Calculated properties

Compound & Space group & Case & Method & Remark & Result \\
\hline
Ta3MoS6Se2 & Imm2 & neutral Se interstitial, 24-atom cell & r²SCAN+D3(BJ) & - & density of states within about 0.4 eV of the Fermi level 0.318 states/eV per atom \\
monoclinic Ti2NbMoSe8 & Cm & - & rVV10 & doubtful: it relaxed to a cell whose proportions differ from the given one's by over 8% & density of states within about 0.4 eV of the Fermi level 0.606 states/eV per atom; spin polarisation near the Fermi level 10.13 %; largest spin moment on one atom 0.417 μB \\
orthorhombic AgPS & Pnma & Bi substitutional on S (BiS), 1 out of 8 & DFT (PBEsol) & - & density of states within about 0.4 eV of the Fermi level 0.126 states/eV per atom \\
tetragonal HfTaNbC3 & P4mm & neutral Hf monovacancy (VHf) (site 1 of 2), 48-atom host supercell & MS-PBEl & - & density of states within about 0.4 eV of the Fermi level 0.277 states/eV per atom \\
hexagonal Cu3Sn & P6_3/mmc & Mn substitutional on Cu (MnCu), Mn doping level: 8.33% & r2SCAN meta-GGA & - & density of states within about 0.4 eV of the Fermi level 0.273 states/eV per atom; spin polarisation near the Fermi level -5.24 %; net spin moment of the cell 3.795 μB; largest spin moment on one atom 3.839 μB \\
tetragonal MoCuAl4 & P4/mmm & W substitutional on Mo (WMo), 1 out of 4 & vdW-DF3-opt2 & - & density of states within about 0.4 eV of the Fermi level 0.498 states/eV per atom \\
MgCuSTe & Cc & - & DFT-LDA & - & density of states within about 0.4 eV of the Fermi level 0.288 states/eV per atom \\
orthorhombic Sr3PtAl2InSn2 & Amm2 & - & LDA (VWN) & - & density of states within about 0.4 eV of the Fermi level 0.462 states/eV per atom \\
orthorhombic CSi3 & Pmmn & - & HSE06 hybrid DFT & - & density of states within about 0.4 eV of the Fermi level 0.030 states/eV per atom \\
cubic Y2ZnAl & Fm-3m & Ga substitutional on Zn (GaZn), 1 out of 8 & HSE12 & - & density of states within about 0.4 eV of the Fermi level 0.406 states/eV per atom \\
Mg2CoAl3 & P63/mmc & neutral Mg-on-Co antisite, 36-atom cell & r2SCAN meta-GGA & - & density of states within about 0.4 eV of the Fermi level 0.392 states/eV per atom \\
orthorhombic Ta3Nb4N7 & Amm2 & Hf substitutional on Nb (HfNb) (site 4 of 4), Hf doping level: 25% & r²SCAN+SOC & - & density of states within about 0.4 eV of the Fermi level 0.236 states/eV per atom \\
tetragonal La2ZnN2 & I4/mmm & Al substitutional on Zn (AlZn), 1 out of 5 & BEEF-vdW & - & density of states within about 0.4 eV of the Fermi level 0.308 states/eV per atom \\
tetragonal Fe4Co4Ni5 & I4/m & neutral Fe monovacancy (VFe), 26-atom host supercell & HSE06 hybrid DFT & - & density of states within about 0.4 eV of the Fermi level 0.265 states/eV per atom; spin polarisation near the Fermi level -18.20 %; net spin moment of the cell 44.88 μB; largest spin moment on one atom 3.390 μB \\
Ba5TaN4F2 & Cm & S substituting for N (4-fold site), 1 in 12 & r2SCAN meta-GGA & - & density of states within about 0.4 eV of the Fermi level 0.225 states/eV per atom \\
MnGaGe & P4/nmm & In substituting for Ga, 1 in 8 & r2SCAN meta-GGA & - & density of states within about 0.4 eV of the Fermi level 0.433 states/eV per atom; spin polarisation near the Fermi level -26.64 %; net spin moment of the cell 26.3 μB; largest spin moment on one atom 3.507 μB \\